Computed values

a-InGaO (In:Ga = 1:5), O atom (bonded to 1 In and 3 Ga; to 1 In and 2 Ga without the defect; 3.79 Å from the defect) at an O vacancy with two H 3.9 and 4.1 Å away (charge 0; as two H on metals; the missing O was bonded to 3 Ga; the metals nearest to the vacant site are Ga at 2.1 Å, Ga at 2.1 Å, Ga at 2.8 Å, Ga at 2.9 Å and Ga at 2.9 Å) by HSE06 on r²SCAN geometries (remark: such values missed their lab check; a learned potential made the glass; includes a lasting rearrangement of the glass) => oxygen-17 quadrupolar coupling C_Q -2.54 MHz
a-InGaO (In:Ga = 3:1), O atom (bonded to 3 In and 1 Ga; 3.74 Å from the defect) at interstitial H (charge -1; as H on metal; nearest metals Ga at 1.6 Å, Ga at 2.9 Å, In at 2.9 Å, In at 3.0 Å and Ga at 3.2 Å) by LAK on r²SCAN geometries (remark: such values missed their lab check; a learned potential made the glass; usually not the lowest form at this charge; the sign means little, as η is near 1) => oxygen-17 quadrupolar coupling C_Q 1.62 MHz
a-InGaO (In:Ga = 1:2), O atom (neighbours Ga at 1.84 Å (which has 4 O), Ga at 1.90 Å (4 O), Ga at 1.93 Å (4 O); 3.87 Å from the defect) at an O vacancy (charge +2; the missing O was bonded to 2 In and 1 Ga; nearest metals Ga at 2.2 Å, In at 2.5 Å, Ga at 2.5 Å, In at 2.9 Å and In at 3.5 Å) by HSE06 on r²SCAN geometries (remark: such values missed their lab check; a learned potential made the glass) => oxygen-17 quadrupolar coupling C_Q 6.21 MHz, electric-field-gradient (EFG) asymmetry η 0.26
amorphous phase of In-Ga-Zn-O with 3:1:1 cation stoichiometry, O atom (bonded to 4 In; 3.23 Å from the defect) at an O vacancy with one H 2.9 Å away (charge -1; as H on metal; the missing O was bonded to 2 In, 1 Ga and 1 Zn; the metals nearest to the vacant site are Ga at 1.4 Å, In at 2.0 Å, In at 2.2 Å, Zn at 2.4 Å and Ga at 3.2 Å) by LAK on r²SCAN geometries (remark: such values missed their lab check; a learned potential made the glass; the structure isn't a minimum in HSE06; it may ionize in a larger cell; metals trap two of the electrons, and in HSE06 such forms are almost never as stable as charge +1) => oxygen-17 quadrupolar coupling C_Q -2.31 MHz
a-GaZnO (Ga:Zn = 2:1), O atom (bonded to 2 Ga and 1 Zn; 1.66 Å from the defect) at interstitial H (charge -1; as a hydroxyl; nearest metals Ga at 2.4 Å, Ga at 2.4 Å, Ga at 2.7 Å, Zn at 2.8 Å and Ga at 3.1 Å) by HSE06 on r²SCAN geometries (remark: such values missed their lab check; a learned potential made the glass; metals trap two of the electrons; includes a lasting rearrangement of the glass; the sign means little, as η is near 1) => oxygen-17 quadrupolar coupling C_Q 3.97 MHz
a-GaZnO (Ga:Zn = 1:5), O atom (bonded to 1 Ga and 3 Zn at 1.85 to 2.11 Å), defect-free, quenched sample 3 by LAK on r²SCAN geometries (remark: such values missed their lab check; a learned potential made the glass) => oxygen-17 quadrupolar coupling C_Q -2.88 MHz
amorphous phase of In-Ga-Zn-O with 2:1:1 cation stoichiometry, O atom (bonded to 2 In and 1 Zn; 2.98 Å from the defect) at an O vacancy holding one H (charge -1; as H on metal; the missing O was bonded to 3 In and 1 Zn; nearest metals Zn at 1.7 Å, In at 1.9 Å, In at 2.0 Å, In at 2.4 Å and Ga at 3.7 Å) by r2SCAN meta-GGA (remark: such values missed their lab check; a learned potential made the glass; it may ionize in a larger cell; metals trap two of the electrons, and in HSE06 such forms are almost never as stable as charge +1) => oxygen-17 quadrupolar coupling C_Q 3.12 MHz, electric-field-gradient (EFG) asymmetry η 0.65
amorphous In-Ga-Zn oxide (In:Ga:Zn = 1:2:1), O atom (bonded to 2 Ga and 1 Zn; 3.02 Å from the defect) at interstitial H (charge -1; as H on metal; nearest metals In at 1.7 Å, Ga at 1.8 Å, Ga at 2.5 Å, Zn at 3.1 Å and Ga at 3.4 Å) by r2SCAN meta-GGA (remark: such values missed their lab check; a learned potential made the glass; usually not the lowest form at this charge; includes a lasting rearrangement of the glass) => oxygen-17 quadrupolar coupling C_Q 5.47 MHz, electric-field-gradient (EFG) asymmetry η 0.40
amorphous In-Ga-Zn oxide (In:Ga:Zn = 2:1:3), O atom (bonded to 3 In and 1 Zn; 3.27 Å from the defect) at an O vacancy (charge 0; the missing O was bonded to 2 In and 2 Zn; nearest metals Zn at 1.4 Å, In at 1.8 Å, Zn at 1.9 Å, In at 2.5 Å and In at 3.5 Å) by HSE06 on r²SCAN geometries (remark: such values missed their lab check; a learned potential made the glass) => oxygen-17 quadrupolar coupling C_Q 1.26 MHz
a-InZnO (In:Zn = 1:1), O atom (bonded to 1 In and 3 Zn; 3.41 Å from the defect) at an O vacancy holding one H (charge +1; as H on metal; the missing O was bonded to 1 In and 3 Zn; nearest metals Zn at 2.0 Å, In at 2.2 Å, Zn at 2.3 Å, In at 3.0 Å and Zn at 3.1 Å) by HSE06 on r²SCAN geometries (remark: such values missed their lab check; a learned potential made the glass; includes a lasting rearrangement of the glass) => oxygen-17 quadrupolar coupling C_Q 2.01 MHz
amorphous phase of In-Ga-Zn-O with 1:4:1 cation stoichiometry, O atom (bonded to 2 Ga and 1 Zn; 3.50 Å from the defect) at interstitial H (charge +1; as a hydroxyl; nearest metals Ga at 2.3 Å, In at 2.8 Å, Ga at 3.0 Å, Zn at 3.1 Å and Ga at 3.2 Å) by LAK on r²SCAN geometries (remark: such values missed their lab check; a learned potential made the glass; includes a lasting rearrangement of the glass) => oxygen-17 quadrupolar coupling C_Q 5.84 MHz
amorphous Ga-Zn oxide (Ga:Zn = 1:2), O atom (bonded to 1 Ga and 3 Zn at 1.88 to 2.07 Å), defect-free, quenched sample 7 by LAK on r²SCAN geometries (remark: such values missed their lab check; a learned potential made the glass) => oxygen-17 quadrupolar coupling C_Q -2.42 MHz
amorphous phase of In-Ga-Zn-O with 5:1:3 cation stoichiometry, O atom (bonded to 3 In and 1 Zn at 2.01 to 2.18 Å), defect-free, quenched sample 5 by r²SCAN with semicore states (remark: such values missed their lab check; a learned potential made the glass) => oxygen-17 quadrupolar coupling C_Q -1.77 MHz
a-InZnO (In:Zn = 1:5), O atom (bonded to 2 In and 1 Zn; 3.62 Å from the defect) at an O vacancy (charge 0; the missing O was bonded to 1 In and 3 Zn; nearest metals Zn at 1.5 Å, Zn at 2.0 Å, Zn at 2.4 Å, In at 2.5 Å and Zn at 3.1 Å) by r2SCAN meta-GGA (remark: such values missed their lab check; a learned potential made the glass) => oxygen-17 quadrupolar coupling C_Q 5.54 MHz, electric-field-gradient (EFG) asymmetry η 0.24
a-InZnO (In:Zn = 2:1), O atom (bonded to 1 In and 3 Zn; 3.51 Å from the defect) at interstitial H (charge +1; as a hydroxyl; nearest metals Zn at 2.4 Å, In at 2.5 Å, Zn at 2.5 Å, In at 2.9 Å and Zn at 3.1 Å) by LAK on r²SCAN geometries (remark: such values missed their lab check; a learned potential made the glass; the sign means little, as η is near 1) => oxygen-17 quadrupolar coupling C_Q 1.67 MHz
a-GaZnO (Ga:Zn = 1:1), O atom (bonded to 2 Ga and 1 Zn; 3.07 Å from the defect) at an O vacancy holding one H (charge +1; as H on metal; the missing O was bonded to 2 Ga and 1 Zn; nearest metals Ga at 1.8 Å, Zn at 2.0 Å, Ga at 3.1 Å, Ga at 3.5 Å and Zn at 3.6 Å) by HSE06 on r²SCAN geometries (remark: such values missed their lab check; a learned potential made the glass) => oxygen-17 quadrupolar coupling C_Q 4.94 MHz
amorphous phase of In-Ga-Zn-O with 2:3:1 cation stoichiometry, O atom (neighbours Ga at 1.94 Å (which has 4 O), Ga at 2.00 Å (4 O), In at 2.16 Å (6 O), In at 2.52 Å (6 O); 1.98 Å from the defect) at an O vacancy (charge 0; the missing O was bonded to 1 In and 2 Ga; nearest metals In at 1.6 Å, Ga at 1.8 Å, Ga at 2.1 Å, In at 2.9 Å and In at 3.6 Å) by r2SCAN meta-GGA (remark: such values missed their lab check; a learned potential made the glass) => oxygen-17 quadrupolar coupling C_Q -3.26 MHz, electric-field-gradient (EFG) asymmetry η 0.84
amorphous phase of In-Ga-Zn-O with 2:1:2 cation stoichiometry, O atom (bonded to 2 In and 1 Zn; 2.67 Å from the defect) at an O vacancy holding two H (charge 0; as two H on metals; the missing O was bonded to 3 In and 1 Zn; nearest metals In at 2.0 Å, Zn at 2.1 Å, In at 2.2 Å, In at 2.3 Å and Zn at 3.6 Å) by LAK on r²SCAN geometries (remark: such values missed their lab check; a learned potential made the glass) => oxygen-17 quadrupolar coupling C_Q 5.55 MHz
amorphous In-Ga-Zn oxide (In:Ga:Zn = 3:1:2), O atom (bonded to 3 In and 1 Ga; 3.21 Å from the defect) at an O vacancy holding one H (charge -1; as H on metal; the missing O was bonded to 1 In and 2 Zn; nearest metals Zn at 1.8 Å, In at 1.9 Å, Zn at 1.9 Å, In at 3.1 Å and Ga at 3.5 Å) by HSE06 on r²SCAN geometries (remark: such values missed their lab check; a learned potential made the glass; it may ionize in a larger cell; metals trap two of the electrons, and in HSE06 such forms are almost never as stable as charge +1) => oxygen-17 quadrupolar coupling C_Q -3.07 MHz
amorphous In-Ga-Zn oxide (In:Ga:Zn = 3:2:1), O atom (bonded to 3 In and 1 Ga at 1.83 to 2.57 Å), defect-free, quenched sample 8 by LAK on r²SCAN geometries (remark: such values missed their lab check; a learned potential made the glass; the sign means little, as η is near 1) => oxygen-17 quadrupolar coupling C_Q -1.83 MHz
a-InZnO (In:Zn = 5:1), O atom (bonded to 4 In; 2.95 Å from the defect) at interstitial H (charge -1; as a hydroxyl; nearest metals Zn at 2.5 Å, In at 2.6 Å, In at 2.6 Å, In at 2.7 Å and In at 3.1 Å) by r2SCAN meta-GGA (remark: such values missed their lab check; a learned potential made the glass; it may ionize in a larger cell; metals trap two of the electrons, and in HSE06 such forms are almost never as stable as charge +1; includes a lasting rearrangement of the glass) => oxygen-17 quadrupolar coupling C_Q 3.02 MHz, electric-field-gradient (EFG) asymmetry η 0.34
amorphous phase of In-Ga-Zn-O with 1:1:4 cation stoichiometry, O atom (bonded to 1 Ga and 2 Zn; 3.86 Å from the defect) at an O vacancy (charge 0; the missing O was bonded to 3 Zn; nearest metals Zn at 1.6 Å, Zn at 1.7 Å, Zn at 2.1 Å, Zn at 3.0 Å and Zn at 3.0 Å) by r2SCAN meta-GGA (remark: such values missed their lab check; a learned potential made the glass) => oxygen-17 quadrupolar coupling C_Q 5.89 MHz, electric-field-gradient (EFG) asymmetry η 0.42
amorphous In-Ga-Zn oxide (In:Ga:Zn = 1:3:6), O atom (bonded to 4 Zn; 3.91 Å from the defect) at interstitial H (charge -1; as H on metal; nearest metals Zn at 1.7 Å, Ga at 1.7 Å, Zn at 2.5 Å, Zn at 2.9 Å and Zn at 3.1 Å) by HSE06 on r²SCAN geometries (remark: such values missed their lab check; a learned potential made the glass; usually not the lowest form at this charge) => oxygen-17 quadrupolar coupling C_Q 2.40 MHz
amorphous In₂O₃, O atom (bonded to 4 In at 2.14 to 2.20 Å), defect-free, quenched sample 5 by r²SCAN with semicore states (remark: such values missed their lab check; a learned potential made the glass) => oxygen-17 quadrupolar coupling C_Q -1.62 MHz
amorphous In-Ga oxide (In:Ga = 2:1), O atom (bonded to 1 In and 2 Ga; 2.79 Å from the defect) at interstitial H (charge -1; as a hydroxyl; nearest metals Ga at 2.4 Å, In at 2.7 Å, In at 2.8 Å, Ga at 2.8 Å and In at 3.0 Å) by r2SCAN meta-GGA (remark: such values missed their lab check; a learned potential made the glass; it may ionize in a larger cell; metals trap two of the electrons, and in HSE06 such forms are almost never as stable as charge +1; the sign means little, as η is near 1) => oxygen-17 quadrupolar coupling C_Q 4.38 MHz, electric-field-gradient (EFG) asymmetry η 0.90
amorphous In-Ga-Zn oxide (In:Ga:Zn = 5:1:6), O atom (bonded to 2 In, 1 Ga and 1 Zn at 1.84 to 2.52 Å), defect-free, quenched sample 7 by LAK on r²SCAN geometries (remark: such values missed their lab check; a learned potential made the glass) => oxygen-17 quadrupolar coupling C_Q 3.03 MHz
amorphous In-Ga-Zn oxide (In:Ga:Zn = 10:1:1), O atom (bonded to 4 In; 3.95 Å from the defect) at an O vacancy holding one H (charge +1; as H on metal; the missing O was bonded to 1 In, 1 Ga and 1 Zn; nearest metals Ga at 1.8 Å, Zn at 2.0 Å, In at 2.2 Å, In at 3.3 Å and In at 3.7 Å) by LAK on r²SCAN geometries (remark: such values missed their lab check; a learned potential made the glass; the structure isn't a minimum in HSE06) => oxygen-17 quadrupolar coupling C_Q -3.51 MHz
a-InZnO (In:Zn = 1:3), O atom (bonded to 1 In and 3 Zn; 3.11 Å from the defect) at interstitial H (charge +1; as a hydroxyl; nearest metals Zn at 2.4 Å, Zn at 2.4 Å, Zn at 2.6 Å, Zn at 2.6 Å and In at 2.6 Å) by LAK on r²SCAN geometries (remark: such values missed their lab check; a learned potential made the glass) => oxygen-17 quadrupolar coupling C_Q -1.67 MHz
amorphous InGaZnO4 of low density (5.24 g/cm³), O atom (bonded to 1 In, 1 Ga and 2 Zn; 3.17 Å from the defect) at an O vacancy with one H 4.2 Å away (charge -1; as H on metal; the missing O was bonded to 2 In and 1 Zn; the metals nearest to the vacant site are In at 1.6 Å, In at 1.8 Å, Zn at 2.2 Å, Zn at 2.6 Å and In at 3.4 Å) by LAK on r²SCAN geometries (remark: such values missed their lab check; a learned potential made the glass; metals trap two of the electrons, and in HSE06 such forms are almost never as stable as charge +1) => oxygen-17 quadrupolar coupling C_Q 2.96 MHz
amorphous Ga2O3, O atom (bonded to 3 Ga; 3.26 Å from the defect) at interstitial H (charge -1; as a hydroxyl; nearest metals Ga at 2.4 Å, Ga at 2.5 Å, Ga at 2.7 Å, Ga at 3.3 Å and Ga at 3.3 Å) by LAK on r²SCAN geometries (remark: such values missed their lab check; a learned potential made the glass; metals trap two of the electrons; includes a lasting rearrangement of the glass) => oxygen-17 quadrupolar coupling C_Q 5.50 MHz
a-InZnO (In:Zn = 1:2), O atom (bonded to 1 In and 3 Zn; 3.75 Å from the defect) at interstitial H (charge -1; as a hydroxyl; nearest metals Zn at 2.5 Å, In at 2.8 Å, Zn at 2.9 Å, Zn at 3.1 Å and In at 3.1 Å) by LAK on r²SCAN geometries (remark: such values missed their lab check; a learned potential made the glass; it may ionize in a larger cell; metals trap two of the electrons, and in HSE06 such forms are almost never as stable as charge +1) => oxygen-17 quadrupolar coupling C_Q 1.82 MHz
a-GaZnO (Ga:Zn = 5:1), O atom (bonded to 2 Ga and 1 Zn at 1.85 to 1.92 Å), defect-free, quenched sample 4 by r²SCAN with semicore states (remark: such values missed their lab check; a learned potential made the glass) => oxygen-17 quadrupolar coupling C_Q 4.69 MHz